When a bilayer of GaSe-type Ga2SSe (Se-Ga-Ga-S from the bottom) on ZrS2 sliding from AbC AccA to AbC BaaB stacking (sites lettered from the bottom, anions in capitals, strained to a common lattice) is calculated with r²SCAN+rVV10 (remark: not checked against measurements; the shear stress is rough), the peak interlayer shear stress out of AbC AccA stacking is 338 MPa.